Calculated properties

We ran mBEEF on the (110) surface of Mg4Pd5Au in P4/mmm (9.1 Å film) (remark: doubtful) and found that its density of states within about 0.2 eV of the Fermi level is 0.360 states/eV per atom.
We ran HSEsol on SnNi6TeSe(100) in I4mm (7.4 Å thin film) and found that its density of states within about 0.2 eV of the Fermi level is 0.443 states/eV per atom.
We ran DFT-r2SCAN on intermetallic Mg2PtPd3(100) in Cmmm (6.0 Å thin film) and found that its density of states within about 0.2 eV of the Fermi level is 0.619 states/eV per atom.
We ran DFT-PBEsol on the (110) surface of strontium gallium nitride (SrGaN) in P4/nmm (10.7 Å thin film) and found that its density of states within about 0.2 eV of the Fermi level is 0.198 states/eV per atom.
When the (11-20) surface of aluminum tin sulfide (AlSnS2) in R-3m (3.5 Å thin film) is calculated with DFT-PBEsol, the density of states within about 0.2 eV of the Fermi level is 0.216 states/eV per atom.
We ran DFT-r2SCAN on intermetallic Mn5Co in Cmmm (remark: doubtful) and found that its density of states within about 0.2 eV of the Fermi level is 0.916 states/eV per atom, its spin polarisation near the Fermi level is -16.20 % and its largest spin moment on one atom is 2.939 μB.
When a (010) film of Sc3In2Se6 (about 12 Å thick (on the ordered crystal's own axes), with Al for the outermost In) is calculated with DFT-HSE06, the density of states within about 0.2 eV of the Fermi level is 0.254 states/eV per atom.
We ran DFT-HSE06 on tungsten boride (WB2) in R-3m and found that its density of states within about 0.2 eV of the Fermi level is 0.261 states/eV per atom.
When the (010) surface of Hf2RuSi2 in C2/m (6.0 Å film) is calculated with optB88-vdW, the density of states within about 0.2 eV of the Fermi level is 0.945 states/eV per atom.
When Sc2AsS(11-20) in R-3m (13.1 Å thin film) is calculated with HLE17, the density of states within about 0.2 eV of the Fermi level is 0.556 states/eV per atom.
We ran r2SCAN+SOC on the (10-10) surface of titanium platinum germanide (Ti6PtGe2) in P-62m (18.6 Å thin film) and found that its density of states within about 0.2 eV of the Fermi level is 1.076 states/eV per atom.
We ran DFT (LDA) on the (110) surface of Sc2HfCu in P4/mmm (6.7 Å film) and found that its density of states within about 0.2 eV of the Fermi level is 1.325 states/eV per atom.
When the (110) surface of platinum zinc silicide (Pt2ZnSi2) in C2/m (12.4 Å thin film) is calculated with N12, the density of states within about 0.2 eV of the Fermi level is 0.269 states/eV per atom.
When a (110) thin film of intermetallic YScAuAg (with a thickness of about 10 Å) is calculated with DFT-r2SCAN, the density of states within about 0.2 eV of the Fermi level is 0.849 states/eV per atom.
We ran DFT-PBEsol on the (001) surface of Zn4Ga5Al2 in C2/m (12.1 Å film) and found that its density of states within about 0.2 eV of the Fermi level is 0.374 states/eV per atom.
We ran HISS on the (10-11) surface of Mn3Ga4 in R-3m (10.6 Å film) and found that its density of states within about 0.2 eV of the Fermi level is 0.269 states/eV per atom, its spin polarisation near the Fermi level is 11.28 % and its largest spin moment on one atom is 4.384 μB.
We ran vdW-DF2 on the (100) surface of titanium niobium silicide (TiNb2Si2) in P4/mbm (10.0 Å thin film) and found that its density of states within about 0.2 eV of the Fermi level is 0.868 states/eV per atom.
When silver copper thallium chloride (AgCuTl2Cl6) in I4/mmm is calculated with DFT-PBEsol, the density of states within about 0.2 eV of the Fermi level is 0.213 states/eV per atom, the shear modulus (Hill average) is 10.31 GPa, the Young's modulus (Hill average) is 27.99 GPa, the elastic constant C11 is 61.40 GPa, the elastic constant C12 is 39.55 GPa and the elastic constant C13 is 18.48 GPa.
We ran DFT-PBEsol on intermetallic TaWMo2(100) in Immm (11.1 Å thin film) and found that its density of states within about 0.2 eV of the Fermi level is 0.880 states/eV per atom.
We ran DFT-r2SCAN on intermetallic Pd2AuGa2(100) in P4/mbm (3.6 Å thin film) and found that its density of states within about 0.2 eV of the Fermi level is 0.535 states/eV per atom.
When the (11-20) surface of LaNiCu2 in R3m (4.1 Å film) is calculated with DFT-HSE06, the density of states within about 0.2 eV of the Fermi level is 0.437 states/eV per atom.
We ran DFT (LDA) on intermetallic La4Ag3Sn(100) in I4/mmm (10.8 Å thin film) and found that its density of states within about 0.2 eV of the Fermi level is 1.142 states/eV per atom.
We ran DFT-r2SCAN on the (10-10) surface of yttrium aluminum antimonide (Y6AlSb2) in P-62m (7.1 Å thin film) and found that its density of states within about 0.2 eV of the Fermi level is 1.158 states/eV per atom.
We ran DFT-r2SCAN on the (100) surface of SrFeCoSi2 in I-4m2 (11.9 Å film) (remark: doubtful) and found that its density of states within about 0.2 eV of the Fermi level is 0.406 states/eV per atom, its spin polarisation near the Fermi level is -13.67 % and its largest spin moment on one atom is 2.217 μB.
When BaMg2Si2 in I4/mmm is calculated with MVS, the density of states within about 0.2 eV of the Fermi level is 0.136 states/eV per atom.
We ran DFT-HSE06 on intermetallic PtNi3(100) in I4/mmm (9.0 Å thin film) (remark: doubtful: the cells may be in different spin or electronic states, so their differences needn't come from the stated change) and found that its density of states within about 0.2 eV of the Fermi level is 0.234 states/eV per atom, its spin polarisation near the Fermi level is -8.49 % and its largest spin moment on one atom is 1.273 μB.
When the (110) surface of Ti4TaRu5 in P4/mmm (8.7 Å film) is calculated with r2SCAN+SOC, the density of states within about 0.2 eV of the Fermi level is 0.666 states/eV per atom.
When intermetallic RuPt2Ni2Al5(110) in P4mm (4.2 Å thin film) is calculated with r2SCAN+rVV10, the density of states within about 0.2 eV of the Fermi level is 0.511 states/eV per atom.
We ran DFT-HSE06 on Cu2SiSe4 in I-42m and found that its density of states within about 0.2 eV of the Fermi level is 0.681 states/eV per atom.
We ran DFT-HSE06 on Bi2AsS in R-3m and found that its density of states within about 0.2 eV of the Fermi level is 0.447 states/eV per atom and its mean Fermi velocity is 9.014 10⁵ m/s.
We ran DFT (LDA) on VTi3C2Sb2(11-20) in P3m1 (8.0 Å thin film) and found that its density of states within about 0.2 eV of the Fermi level is 0.569 states/eV per atom.
We ran DFT (LDA) on SnMnSb2O8(010) in Cmmm (6.8 Å thin film) (remark: not the ground state) and found that its density of states within about 0.2 eV of the Fermi level is 0.180 states/eV per atom, its spin polarisation near the Fermi level is 83.78 % and its largest spin moment on one atom is 4.575 μB.